Q: What does LAK on r²SCAN geometries give for a Zn atom (bonded to 3 O; 3.28 Å from the defect) at an O vacancy holding one H (charge -1; as H on metal; the missing O was bonded to 2 Ga and 1 Zn; nearest metals Ga at 2.0 Å, Ga at 2.2 Å, In at 2.6 Å, Zn at 2.6 Å and Ga at 3.3 Å) in amorphous InGaZnO4 of low density (5.24 g/cm³) (remark: such values missed their lab check; a learned potential made the glass; it may ionize in a larger cell; metals trap two of the electrons, and in HSE06 such forms are almost never as stable as charge +1)?
A: The ⁶⁷Zn NQCC (C_Q) is 51.7 MHz.

Q: What does LAK on r²SCAN geometries give for a Zn atom (bonded to 4 O; 3.37 Å from the defect) at an O vacancy holding one H (charge -1; as H on metal; the missing O was bonded to 1 In, 1 Ga and 1 Zn; nearest metals Ga at 2.1 Å, Zn at 2.3 Å, Zn at 3.1 Å, In at 3.4 Å and Zn at 3.5 Å) in non-crystalline In–Ga–Zn oxide with [In]:[Ga]:[Zn] = 1:3:6 (remark: such values missed their lab check; a learned potential made the glass; it may ionize in a larger cell; metals trap two of the electrons, and in HSE06 such forms are almost never as stable as charge +1)?
A: The ⁶⁷Zn NQCC (C_Q) is -14.1 MHz.

Task: estimate the LAK on r²SCAN geometries result for a Zn atom (bonded to 5 O; to 4 O without the defect; 3.80 Å from the defect) at an O vacancy holding one H (charge -1; as H on metal; the missing O was bonded to 2 In and 2 Zn; nearest metals In at 1.6 Å, In at 1.9 Å, In at 2.5 Å, Zn at 2.5 Å and Zn at 2.8 Å) in non-crystalline In–Ga–Zn oxide with [In]:[Ga]:[Zn] = 5:1:6 (remark: such values missed their lab check; a learned potential made the glass; it may ionize in a larger cell; metals trap two of the electrons, and in HSE06 such forms are almost never as stable as charge +1; includes a lasting rearrangement of the glass).
Answer: ⁶⁷Zn NQCC (C_Q) -22.7 MHz

Task: estimate the LAK on r²SCAN geometries result for a Zn atom (bonded to 4 O at 1.89 to 2.10 Å) (the lower in coupling of 2 such) in amorphous gallium zinc oxide with an atomic Ga:Zn ratio of 1:5 (defect-free, melt-quenched sample 2) (remark: such values missed their lab check; a learned potential made the glass).
Answer: ⁶⁷Zn NQCC (C_Q) -20.4 MHz

Q: What does HSE06 on r²SCAN geometries give for a Zn atom (bonded to 4 O; 3.24 Å from the defect) at interstitial H (charge -1; as H on metal; nearest metals Ga at 1.6 Å, Zn at 2.1 Å, In at 3.1 Å, Zn at 3.2 Å and In at 3.3 Å) in non-crystalline In–Ga–Zn oxide with [In]:[Ga]:[Zn] = 3:1:2 (remark: such values missed their lab check; a learned potential made the glass; usually not the lowest form at this charge; includes a lasting rearrangement of the glass)?
A: The ⁶⁷Zn NQCC (C_Q) is 25.4 MHz.

Q: What does r2SCAN give for a Zn atom (bonded to 4 O at 1.94 to 2.06 Å) (the higher in coupling of 2 such) in amorphous indium zinc oxide with an atomic In:Zn ratio of 1:5 (defect-free, melt-quenched sample 2) (remark: such values missed their lab check; a learned potential made the glass)?
A: The ⁶⁷Zn NQCC (C_Q) is 19.4 MHz and the quadrupolar asymmetry is 0.32.

Task: estimate the HSE06 on r²SCAN geometries result for a Zn atom (bonded to 4 O at 1.93 to 2.07 Å) in amorphous indium zinc oxide with an atomic In:Zn ratio of 1:3 (defect-free, melt-quenched sample 2) (remark: such values missed their lab check; a learned potential made the glass).
Answer: ⁶⁷Zn NQCC (C_Q) 22.7 MHz

Q: What does r²SCAN with semicore states give for a Zn atom (bonded to 4 O at 1.95 to 2.02 Å) in non-crystalline In–Ga–Zn oxide with [In]:[Ga]:[Zn] = 1:1:4 (defect-free, melt-quenched sample 3) (remark: such values missed their lab check; a learned potential made the glass)?
A: The ⁶⁷Zn NQCC (C_Q) is 16.8 MHz.